Calculations on the (110) surface of TiTa$_{2}$NbC$_{4}$ in P4mm, #99 (11.0 Å film) with BEEF-vdW yield an electronic density of states near the Fermi level (within about 0.2 eV) of 0.382 states/eV per atom.
Calculations on the (11-20) surface of Nb$_{2}$Co$_{3}$Zn$_{2}$ in R-3m, #166 (10.5 Å film) with DFT (PBEsol) yield an electronic density of states near the Fermi level (within about 0.2 eV) of 0.643 states/eV per atom, a spin polarization near the Fermi level of 10.16 % and a maximum atom-resolved spin moment of 0.929 Bohr magnetons.
Calculations on the (11-20) surface of CoPt$_{2}$Cu in R-3m, #166 (13.4 Å film) with BEEF-vdW yield an electronic density of states near the Fermi level (within about 0.2 eV) of 0.977 states/eV per atom, a spin polarization near the Fermi level of -52.21 % and a maximum atom-resolved spin moment of 2.044 Bohr magnetons.
Calculations on the (100) surface of MgRh$_{2}$Ni in I-4m2, #119 (3.7 Å film) with DFT (PBEsol) yield an electronic density of states near the Fermi level (within about 0.2 eV) of 1.588 states/eV per atom.
Calculations on the (101) surface of ordered CoGe$_{0.2}$Si$_{0.8}$ in P4/m, #83 (9.7 Å film) with DFT-LDA yield an electronic density of states near the Fermi level (within about 0.2 eV) of 0.746 states/eV per atom.
With EV93, we obtain for the (100) surface of La$_{2}$Rh$_{2}$Pd in P4/mbm, #127 (11.0 Å film) an electronic density of states near the Fermi level (within about 0.2 eV) of 0.398 states/eV per atom.
Calculations on the (100) surface of BaCuGa3 in I4mm (8.8 Å film) with r²SCAN+D3(BJ)-ATM (remark: doubtful) yield an electronic density of states near the Fermi level (within about 0.2 eV) of 0.566 states/eV per atom.
Calculations on the (001) surface of Fe$_{2}$PdNi$_{6}$ in C2/m, #12 (21.4 Å film) with r2SCAN meta-GGA yield an electronic density of states near the Fermi level (within about 0.2 eV) of 0.906 states/eV per atom, a spin polarization near the Fermi level of -68.13 % and a maximum atom-resolved spin moment of 3.127 Bohr magnetons.
Calculations on Zr$_{2}$TiRh$_{3}$ in Immm, #71 with HSE06 hybrid DFT yield an electronic density of states near the Fermi level (within about 0.2 eV) of 0.347 states/eV per atom.
Calculations on the (11-20) surface of LuAuSi in P-6m2, #187 (8.5 Å film) with r²SCAN+SOC yield an electronic density of states near the Fermi level (within about 0.2 eV) of 0.483 states/eV per atom.
Calculations on the (11-20) surface of CoNi$_{2}$InSb in P-6m2, #187 (8.2 Å film) with HSE06 hybrid DFT yield an electronic density of states near the Fermi level (within about 0.2 eV) of 0.283 states/eV per atom, a spin polarization near the Fermi level of 35.53 % and a maximum atom-resolved spin moment of 1.863 Bohr magnetons.
With r2SCAN meta-GGA, we obtain for the (010) surface of ScNiGa$_{2}$ in Cmcm, #63 (9.5 Å film) an electronic density of states near the Fermi level (within about 0.2 eV) of 0.551 states/eV per atom.
With DFT (PBEsol), we obtain for the (11-20) surface of TbPtP in P-6m2, #187 (10.2 Å film) an electronic density of states near the Fermi level (within about 0.2 eV) of 2.537 states/eV per atom, a spin polarization near the Fermi level of -86.08 % and a maximum atom-resolved spin moment of 5.911 Bohr magnetons.
Calculations on ScZr$_{4}$In$_{5}$ in P4/mmm, #123 with HSE06 hybrid DFT yield an electronic density of states near the Fermi level (within about 0.2 eV) of 0.537 states/eV per atom.
With r2SCAN meta-GGA, we obtain for the (100) surface of Ba$_{2}$Mg$_{6}$In in C2/m, #12 (21.2 Å film) (remark: doubtful) an electronic density of states near the Fermi level (within about 0.2 eV) of 0.574 states/eV per atom.
Calculations on a (101) film of TaAu (about 8 Å thick ({221} on the underlying cubic axes), with Cu for the outermost Au) with WC yield an electronic density of states near the Fermi level (within about 0.2 eV) of 0.616 states/eV per atom.
Calculations on the (110) surface of TiRuRhAl in F-43m, #216 (10.6 Å film) with optB88-vdW yield an electronic density of states near the Fermi level (within about 0.2 eV) of 0.515 states/eV per atom.
With DFT-LDA, we obtain for the (101) surface of La$_{3}$Zn$_{2}$ in I4/mmm, #139 (11.0 Å film) an electronic density of states near the Fermi level (within about 0.2 eV) of 1.177 states/eV per atom.
Calculations on the (110) surface of NbW$_{2}$Si$_{6}$ in I4/mmm, #139 (6.8 Å film) with DFT (PBEsol) yield an electronic density of states near the Fermi level (within about 0.2 eV) of 0.685 states/eV per atom.
With HSE06 hybrid DFT, we obtain for Sr$_{3}$PtGa$_{3}$Ge$_{2}$ in P-62m, #189 (remark: doubtful) an electronic density of states near the Fermi level (within about 0.2 eV) of 0.303 states/eV per atom.
Calculations on the (100) surface of LuCuAs$_{2}$ in P4/nmm, #129 (5.7 Å film) with mBEEF yield an electronic density of states near the Fermi level (within about 0.2 eV) of 0.452 states/eV per atom.
Calculations on a (0001) film of V$_{4}$Mo (about 9 Å thick ({111} on the underlying cubic axes)) with r²SCAN+SOC yield an electronic density of states near the Fermi level (within about 0.2 eV) of 1.354 states/eV per atom.
With r2SCAN meta-GGA, we obtain for the (100) surface of YRh$_{2}$Sn in I4/mmm, #139 (11.1 Å film) an electronic density of states near the Fermi level (within about 0.2 eV) of 0.383 states/eV per atom.
With HISS, we obtain for the (110) surface of GdPd$_{2}$In in Fm-3m, #225 (4.8 Å film) (remark: doubtful) an electronic density of states near the Fermi level (within about 0.2 eV) of 0.334 states/eV per atom.